{"compound": "Li₄BeF₆", "space_group": "Cc, No. 9", "method": "r²SCAN", "hole effective mass mh* at 5° from [100] [m0]": 8.2, "b-axis hole effective mass [m0]": 10, "mh at 5° to the (001) plane normal [m0]": 42}
{"compound": "V₃W₂Cr₄", "space_group": "P3̄m1, No. 164", "method": "r²SCAN", "density of states at the Fermi energy [per eV per atom]": 0.49}
{"compound": "KBiZn₂Cl₈", "space_group": "R3̄, No. 148", "method": "r2SCAN+rVV10", "splitting of the top two valence bands [eV]": 0.16}
{"compound": "Mg₄Pt₂AlGe", "space_group": "P6̄m2, No. 187", "method": "r²SCAN", "intensity reflection coefficient at 450 nm [%]": 49, "intensity reflection coefficient at 550 nm [%]": 55, "intensity reflection coefficient at 633 nm [%]": 54, "intensity reflection coefficient at 650 nm [%]": 54}
{"compound": "Co₃Ni₄Pt₂", "space_group": "C2/m, No. 12", "method": "r²SCAN", "Co–Co nearest-neighbor distance [Å]": 2.45, "Ni–Ni nearest-neighbor distance [Å]": 2.49, "closest Co–Ni contact distance [Å]": 2.51, "closest Co–Pt contact distance [Å]": 2.53}
{"compound": "TaNi₄Al₃", "space_group": "R3̄m, No. 166", "method": "r²SCAN", "bulk elastic modulus [GPa]": 188}
{"compound": "MgZrCuZn", "space_group": "F4̄3m, No. 216", "method": "r²SCAN", "orbital-resolved DOS at EF for Zr 4d (eV⁻¹ per Zr atom)": 0.92, "orbital-resolved DOS at EF for Cu 3d (eV⁻¹ per Cu atom)": 0.11, "orbital-resolved DOS at EF for Zn 3d (eV⁻¹ per Zn atom)": 0.012}
{"compound": "FrNi₂Se₃", "space_group": "R3̄m, No. 166", "method": "r2SCAN+SOC", "r2SCAN band gap with spin-orbit coupling [eV]": 0.46}